When the (100) facet of K2NiAs2 [Cmcm] (film 6.4 angstroms in thickness) is calculated with DFT (PBE) (remark: doubtful: it includes the strain energy of another functional's geometry), the surface energy is 0.31 J/m².
When the (010) surface of Ti3MoN2 [Imm2] (6.2 Å film) is calculated with r2SCAN meta-GGA, the surface energy is 1.99 J/m².
We ran DFT (PBEsol) on the (110) facet of tetrataenite (NiFe) (film 8.7 angstroms in thickness) and found that its surface energy is 2.74 J/m².
When the (11-20) surface of InGaAlP3 [P3m1] (5.9 Å film) is calculated with DFT (PBE) (remark: doubtful: it includes the strain energy of another functional's geometry), the surface energy is 0.77 J/m².
We ran optB88-vdW on the (0001) facet of D019 Ni3Sn (film 10.6 angstroms in thickness) (remark: doubtful: it includes the strain energy of another functional's geometry) and found that its surface energy is 1.66 J/m².
We ran r2SCAN meta-GGA on the (11-20) facet of LiCuS [P6_3/mmc] (film 9.7 angstroms in thickness) and found that its surface energy is 0.62 J/m².
When the (111) facet of FeCo3 [Pm-3m] (film 4.0 angstroms in thickness) is calculated with MEAM (force field), the surface energy is 2.09 J/m².
We ran DFT (PBE) on the (11-20) facet of ordered PbSe0.2Te0.8 [R-3m] (film 9.0 angstroms in thickness) (remark: doubtful: it includes the strain energy of another functional's geometry) and found that its surface energy is 0.27 J/m².
We ran DFT-LDA on the (11-20) facet of VSiC2 [P3m1] (film 4.7 angstroms in thickness) (remark: doubtful: it includes the strain energy of another functional's geometry) and found that its surface energy is 2.61 J/m².
We ran MACE-MPA-0 (machine-learned potential) on the (001) surface of rock-salt HfN [Fm-3m] (13.5 Å film) and found that its surface energy is 1.38 J/m².
We ran DFT (PBEsol) on the (11-20) facet of In3AsSb2 [P3m1] (film 4.5 angstroms in thickness) and found that its surface energy is 0.38 J/m².
We ran r2SCAN meta-GGA on the (001) facet of B31 NiSi (film 5.6 angstroms in thickness) (remark: doubtful: it includes the strain energy of another functional's geometry) and found that its surface energy is 1.98 J/m².
We ran r2SCAN meta-GGA on the (100) surface of Ga5PAs2Sb2 [Imm2] (4.2 Å film) (remark: doubtful: it includes the strain energy of another functional's geometry) and found that its surface energy is 0.51 J/m².
We ran DFT (PBE) on the (001) facet of cubic Ti2C (film 6.5 angstroms in thickness) and found that its surface energy is 1.93 J/m².
When the (11-20) surface of ScInAlN3 [P3m1] (9.4 Å film) is calculated with DFT (PBEsol), the surface energy is 2.16 J/m².
When the (010) surface of Al6As5P [Cm] (6.0 Å film) is calculated with PET-OMat-S (machine-learned potential), the surface energy is 0.75 J/m².